Simulation summary

With r²SCAN+U, we obtain for quadruple perovskite CaCu₃Mn₄O₁₂ an energy above hull of 1 meV/atom and a density of 5.72 g/cm³.

With r2SCAN, we obtain for a (110)-oriented surface of gamma-LiIO₃ (O termination above I and O) a surface energy of 0.5 J/m2.

Calculations on a (101̄1)-oriented surface of ordered Ta₀.₅Nb₀.₅C in R3̄m (a half layer of Nb termination above C) with r2SCAN yield an outer atoms move out from slab middle (Nb) of -0.21 Å.

With r²SCAN+rVV10 with HSE06 band edges, we obtain for tellurium on the cadmium site (Te_Cd) in ordered Mg₀.₂₅Cd₀.₇₅Te in Amm2 (Wyckoff position 2a at (0, 0, 0.5), chemical potentials most favourable to the defect) a formation energy with Fermi level in mid gap of 1.63 eV.

Calculations on Sr3NiRhO6 in R-3c with r2SCAN yield a calculated whole band gap of the insulating spin of 1.98 eV.

With r²SCAN+rVV10 with HSE06 band edges, we obtain for silicon on the gallium site (Si_Ga) in ordered GaSb₀.₂₅As₀.₇₅ in P4̄3m a transition level above valence band (+1/0) of 0.82 eV and a transition level below conduction band (+1/0) of 0.01 eV.

Calculations on K on Ba's site in BaSi(PO4)2 in C2/m with r²SCAN with HSE06 band edges (remark: further charges may be stable) yield a unpaired electrons (charge 0) of 1 and a unpaired electrons (charge -1) of 0.00.

Calculations on a (110)-oriented surface of Co₃V₂O₈ in Cmc2₁ (O termination above a half layer of O and CoVO) with r²SCAN+U yield a moment within spheres of topmost atoms (Co) of 2.47 μB.

With HSE06, we obtain for a (0001)-oriented surface of 6H-perovskite Ba₃MgRu₂O₉ (a half layer of Mg termination above 3 O, from the bulk band edges) an ionization energy of 4.9 eV.

With r2SCAN, we obtain for a (100)-oriented surface of Y₂Fe₂Si₂C in C2/m (a half layer of C termination above Y) a tensile surface stress averaged over directions of 1.3 N/m.

With r2SCAN, we obtain for a (101̄1)-oriented surface of LaIr₃B₂ in P6/mmm (Ir termination above B and, on the other side, B termination above LaIr₂) a mean surface energy of 1.54 J/m² and a mean tensile surface stress averaged over directions of 0.7 N/m.

With r²SCAN+rVV10, we obtain for a (100)-oriented surface of C₅H₈O₅Zn in P2₁/c (H termination above H) an outer atoms move out from slab middle (H) of -0.01 Å.

Calculations on the (10-1) surface of Ba2YCu5S6 in C2/m (ending in Cu over 2 S, from the bulk band edges) with r2SCAN yield an ionization energy of 4.9 eV.

With r2SCAN, we obtain for a (101̄1)-oriented surface of Y₂CS in R3̄m (a half layer of S termination above Y) an outer atoms move out from slab middle (S) of 0.10 Å.

With HSE06, we obtain for a (011)-oriented surface of SrYCuSe₂S in Cmcm (Cu termination above Se, from the bulk band edges) an electron affinity of 4.0 eV.

Calculations on carbon at a substitutional site adjacent to tin at a substitutional site (C_Ge–Sn_Ge) in diamond-cubic Ge in Fd3̄m with r2SCAN yield a lowest energy found relative to the nearest pair (charge 0, 4.01 Å apart) of 0.27 eV, a lowest energy found relative to the nearest pair (charge 0, 4.71 Å apart) of 0.37 eV and a lowest energy found relative to the nearest pair (charge 0, 5.68 Å apart) of 0.33 eV.

With r2SCAN, we obtain for the (100) surface of Al3TiN4 in Pm-3m (ending in AlTiN2 over Al2N2 and, on the other side, ending in Al2N2 over AlTiN2) a mean surface energy of 1.48 J/m² and a mean tensile surface stress averaged over directions of 5.4 N/m.

With r²SCAN+U, we obtain for the (010) surface of Na3Fe(CO3)(PO4) in P21/m (ending in half a plane of Na over O) an outer atoms move out from slab middle (Na) of -0.10 Å.

Calculations on aluminum on the silicon site (Al_Si) in petedunnite (CaZnSi₂O₆) in C2/c with r²SCAN with HSE06 band edges yield a transition level above valence band (0/-1) of 1.72 eV and a transition level below conduction band (0/-1) of 4.45 eV.

With r2SCAN, we obtain for the (100) surface of Zn2PN3 in Cmc21 (ending in Zn over N) an outer atoms move out from slab middle (Zn) of -0.22 Å.

Calculations on zinc on the calcium site (Zn_Ca) in CaZn₂Sb₂ in P3̄m1 with r²SCAN+rVV10 with HSE06 band edges (remark: further charges may be stable) yield a transition level above valence band (0/-2) of 0.32 eV and a transition level below conduction band (0/-2) of 0.19 eV.

With r2SCAN, we obtain for a neutral copper-site vacancy (V_Cu) in TiCu₂ in Cmcm (Cu-rich growth conditions) a formation energy of 1.3 eV.

With r2SCAN, we obtain for a (111̄)-oriented surface of TiGeSi in C2/c (Ge termination above Si) an outer atoms move out from slab middle (Ge) of -0.24 Å.

With r²SCAN with HSE06 band edges, we obtain for a palladium-site vacancy (V_Pd) in La₂ZnPdO₆ in P2₁/c (in equilibrium with the competing phases the host would decompose into) (remark: further charges may be stable) a formation energy with Fermi level at valence band top (charge +2) of 3.36 eV, a formation energy with Fermi level at valence band top (charge 0) of 5.29 eV, a formation energy with Fermi level at valence band top (charge -2) of 8.14 eV and a formation energy with Fermi level at valence band top (charge -4) of 10.93 eV.

With HSE06, we obtain for gallium on the silicon site adjacent to hafnium on the silicon site (Ga_Si–Hf_Si) in α-quartz SiO₂ in P3₂21 (remark: Ga_Si–Hf_Si(+1) has rearranged away from the named sites; the host may rearrange around Ga_Si–Hf_Si(+1)) a binding energy (positive if they attract) (Ga_Si(+1) + Hf_Si(0) → Ga_Si–Hf_Si(+1)) of 0.39 eV.

Calculations on samarium on the barium site (Sm_Ba) in dolomite-type BaTi(BO₃)₂ with r²SCAN with HSE06 band edges (remark: further charges may be stable; The perfect crystal gains by a distortion that a defect or a carrier set off in another calculation, so it is probably unstable at 0 K, and these numbers are for the undistorted form) yield a zero phonon line (hole capture at charge 0) of 3.28 eV, a relaxation energy (hole capture at charge 0) of 0.97 eV, a mean phonon energy (hole capture at charge 0) of 92 meV, a classical barrier to nonradiative capture (hole capture at charge 0) of 1.38 eV, an emission peak if radiative (hole capture at charge 0) of 2.31 eV and an emission width at 300 K (hole capture at charge 0) of 0.72 eV.

With r2SCAN, we obtain for a (0001)-oriented surface of SrPdAs in P6₃/mmc (a half layer of Sr termination above PdAs) a surface energy of 1.1 J/m2.

With r2SCAN, we obtain for the (231) surface of BeB2C2 in Pmmn (ending in BeB4 over BeC4 and BeB4) an outer atoms move out from slab middle (Be) of -0.34 Å.

Calculations on a germanium-site vacancy (V_Ge) in ordered Sn₀.₇₅Ge₀.₂₅O₂ in Immm with r²SCAN with HSE06 band edges (remark: further charges may be stable) yield a transition level above valence band (-2/-3) of 1.99 eV, a transition level below conduction band (-2/-3) of 0.89 eV, a transition level above valence band (-3/-4) of 2.41 eV and a transition level below conduction band (-3/-4) of 0.46 eV.

Calculations on cobalt on the scandium site (Co_Sc) in ScInTe₃ in Cmc2₁ (at the defect's most favorable μ limit) with r²SCAN+rVV10 with HSE06 band edges yield a formation energy with Fermi level in mid gap of 0.86 eV.

With r2SCAN, we obtain for a (101̄0)-oriented surface of alpha-UOF₄ (O termination above a half layer of F and U, from the bulk band edges) an electron affinity of 6.5 eV.

With r2SCAN, we obtain for a (101)-oriented surface of Bi₂FeO₆ in P4₂/mnm (O termination above FeO) a work function of 6.5 eV.